First-principles data

compound  space group  method  result  experimental value
Y2C electride  R-3m  r2SCAN+rVV10  crystallographic density Dx 4.57 g/cm3; formation energy with respect to competing phases -66 meV/atom; cohesive energy 5.90 eV per atom; electronic DOS g(EF) 0.41 per eV per atom  -
Sr3Al2O6  I4/mmm  DD-RSH-CAM  calculated Eg (DD-RSH-CAM) 5.33 eV  Sr3Al2O6 (Pa-3): band gap 6.3 eV